DFT results

Formula, Space group, Method, Remark, Formation energy from the elements [eV atom⁻¹]
Ti-Au compound Ti2Au3, Cmcm, r²SCAN, -, -0.48
Pt2Ni2GeSi, P4mm, RPA@PBEsol, doubtful: it includes the strain energy of another functional's geometry, -0.47
Co-Au-Cu-Sn compound CoAuCu4Sn6, P-3m1, LDA, doubtful: it includes the strain energy of another functional's geometry, -0.10
V3Zn2, I4/mmm, N12, -, 0.00